r2SCAN gives BiGaPd2Ti2 in #122 a CBM effective mass of 0.88 m_0.
LAK gives ZrTl2Br6 in #12 a CBM effective mass of 1.66 m_0.